DFT results

formula, system, functional, result
polar orthorhombic HfO₂ (space group 29) with a cation-site Ce fraction of 12.5%, "lattice-matched to the polar phase's (001) plane under -2% biaxial strain, own minimum-energy orientation, cation disorder from a single Hf₂₈Ce₄O₆₄ SQS", r²SCAN+rVV10, average Bader charge of Ce 2.41 e; average Bader charge of Hf 2.73 e; average Bader charge of O -1.34 e
polar orthorhombic (Pca21) ZrO2 with Ce on 6.25% of the cation sites, "clamped to the polar phase's (111) plane at +1% biaxial strain, in its own lowest orientation, one quasi-random Zr30Ce2O64 cell", r²SCAN+rVV10, average Bader charge of Ce 2.41 e; average Bader charge of Zr 2.69 e; average Bader charge of O -1.34 e